| crystal | symmetry | method | result | measured |
|---|---|---|---|---|
| LuTl3 | Pm-3m, #221 | r2SCAN | ρ_calc 12.63 g/cm^3; formation energy ΔEcp relative to the most competing phases 9 meV atom⁻¹; electronic density of states at the Fermi level N(EF) 0.50 per eV per atom | - |
| NaTl2RhF6 | Fm-3m, #225 | r2SCAN | ρ_calc 7.06 g/cm^3; E_coh 3.78 eV atom⁻¹ | density 7 g/cm³ (elpasolite, powder) |
| K2CuSb | Cmcm, #63 | PBE | ρ_calc 3.28 g/cm^3; formation energy ΔEcp relative to the most competing phases 1 meV atom⁻¹; E_coh 2.31 eV atom⁻¹ | - |
| Pd2Pb13Bi2 | I4/m, #87 | r2SCAN | ρ_calc 10.73 g/cm^3; formation energy ΔEcp relative to the most competing phases 44 meV atom⁻¹; E_coh 2.95 eV atom⁻¹; electronic density of states at the Fermi level N(EF) 0.45 per eV per atom | - |
| Rb2AuBi | Cmcm, #63 | r²SCAN+rVV10 | ρ_calc 6.24 g/cm^3; formation energy ΔEcp relative to the most competing phases -29 meV atom⁻¹; E_coh 2.47 eV atom⁻¹ | - |
| NaSr2Zn2N3 | I4/mmm, #139 | r2SCAN | ρ_calc 4.80 g/cm^3; formation energy ΔEcp relative to the most competing phases 329 meV atom⁻¹; E_coh 2.91 eV atom⁻¹; electronic density of states at the Fermi level N(EF) 0.18 per eV per atom | - |
| scheelite-type RbIO4 | - | rev-vdW-DF2 | ρ_calc 4.02 g/cm^3 | density 3.92 g/cm³ |
| BiCuP2Se6 | R-3, #148 | r²SCAN+rVV10 | ρ_calc 5.33 g/cm^3; formation energy ΔEcp relative to the most competing phases 5 meV atom⁻¹; E_coh 3.22 eV atom⁻¹ | - |
| Ta2FePtSn2 | R3m, #160 | r2SCAN | ρ_calc 12.52 g/cm^3; formation energy ΔEcp relative to the most competing phases -36 meV atom⁻¹; E_coh 5.78 eV atom⁻¹ | - |
| ScCoRhGa4 | P4/mmm, #123 | r2SCAN | ρ_calc 7.65 g/cm^3; formation energy ΔEcp relative to the most competing phases 37 meV atom⁻¹; E_coh 4.20 eV atom⁻¹; electronic density of states at the Fermi level N(EF) 0.41 per eV per atom | - |
| LiMoCl4 | P2/c | r²SCAN+rVV10 | ρ_calc 3.15 g/cm^3; formation energy ΔEcp relative to the most competing phases 10 meV atom⁻¹; E_coh 3.69 eV atom⁻¹ | - |
| LuSBr | Pmmn, #59 | r2SCAN | ρ_calc 5.41 g/cm^3; E_coh 5.11 eV atom⁻¹ | density 5.67 g/cm³ (FeOCl type, X-ray density) |
| K2HfCl6 | R-3, #148 | r2SCAN | ρ_calc 3.05 g/cm^3; formation energy ΔEcp relative to the most competing phases 6 meV atom⁻¹; E_coh 4.02 eV atom⁻¹ | - |
| CsPb2FeO6 | Pm, #6 | r²SCAN+U | ρ_calc 5.85 g/cm^3; formation energy ΔEcp relative to the most competing phases 57 meV atom⁻¹ | - |
| Li2RuO3 | C2/m, #12 | r2SCAN | ρ_calc 5.12 g/cm^3; formation energy ΔEcp relative to the most competing phases -12 meV atom⁻¹; E_coh 4.71 eV atom⁻¹; electronic density of states at the Fermi level N(EF) 0.06 per eV per atom | - |
| Cs3LiPb4 | Pmmn, #59 | r2SCAN | ρ_calc 5.48 g/cm^3; E_coh 2.25 eV atom⁻¹ | - |